* Si0.75Ge0.25(110)/SiO2 interface with Si0.75Ge0.25 pseudomorphically strained to Si, Si dangling bond (backed by three Si, a centre of the Pb family) near the interface, 0.9 Å into the Si0.75Ge0.25 from interface 1, total charge -1, reaction: Si-H + H in a bond of the channel → bare Si + H2: r²SCAN (remark: one path at one site in one model; the bonds that change differ from those named; the same calculation in HSE06 missed its lab check) energy of the initial state relative to the neutral dangling bond alone, H2 in the gas and an electron at the conduction edge of Si0.75Ge0.25 0.06 eV, energy of the transition state relative to the neutral dangling bond alone, H2 in the gas and an electron at the conduction edge of Si0.75Ge0.25 0.73 eV, energy of the final state relative to the neutral dangling bond alone, H2 in the gas and an electron at the conduction edge of Si0.75Ge0.25 -0.15 eV